When YScSi2O7 [C2, no. 5] is calculated with PBE (remark: doubtful: it includes the strain energy of another functional's geometry), the energy of mixing from Sc2Si2O7 and Y2Si2O7 in the C2/m structure is -0.310 meV/atom.